Computed values

* Sc3InN4 [C2/m]: MACE-MPA-0 (machine-learned potential) mean atomic volume 11.8 Å^3/atom